First-principles data

When P-3m1 SrZn2As2(0001) on P2/c ScTaO4(010) is calculated with r2SCAN+rVV10, the interface separation energy is 0.66 J m⁻², the minimum distance across the interface d$_{min}$ is 2.13 Å and the interface dipole potential is 0.76 eV.

We ran r2SCAN+rVV10 on a HgCdTe$_{2}$(100) (P$\bar{4}$m2) [zincblende (110)]/BaTiO$_{3}$(11$\bar{2}$0) (R3m) stack and found that its interface separation energy is 0.49 J m⁻², its minimum distance across the interface d$_{min}$ is 2.29 Å and its interface dipole potential is 0.82 eV.

We ran r2SCAN+rVV10 on a BeSe(110) (F$\bar{4}$3m)/SrWO$_{4}$(001) (I4$_{1}$/a) stack and found that its interface separation energy is 0.56 J m⁻², its minimum distance across the interface d$_{min}$ is 1.58 Å and its interface dipole potential is 1.66 eV.

We ran r2SCAN+rVV10 on a TiW(111) (Fd$\bar{3}$m) [bcc (111)]/LaMg$_{3}$(111) (Fm$\bar{3}$m) stack and found that its interface separation energy is 3.09 J m⁻², its minimum distance across the interface d$_{min}$ is 2.85 Å and its work function difference (TiW minus LaMg$_{3}$) is 1.12 eV.

We ran r2SCAN+rVV10 on Cmc21 BaZnF4(010) on Fd-3m ZnFe2O4(110) and found that its interface separation energy is 0.77 J m⁻², its minimum distance across the interface d$_{min}$ is 2.16 Å and its interface dipole potential is -1.05 eV.

When Ama2 Sr2SnS4(010) on Pnma SrV2O6(001) is calculated with r2SCAN+rVV10, the interface separation energy is 0.58 J m⁻², the minimum distance across the interface d$_{min}$ is 2.52 Å and the interface dipole potential is -0.29 eV.

When a ZnSiAs$_{2}$(110) (I$\bar{4}$2d)/CaMg$_{2}$Bi$_{2}$(0001) (P$\bar{3}$m1) stack is calculated with r2SCAN+rVV10, the interface separation energy is 0.77 J m⁻², the minimum distance across the interface d$_{min}$ is 2.52 Å and the interface dipole potential is 1.41 eV.

We ran r2SCAN+rVV10 on a W$_{2}$C(010) (Pbcn)/BaCO$_{3}$(100) (Pnma) stack (remark: this method failed a lab check: work of separation) and found that its interface separation energy is 1.42 J m⁻².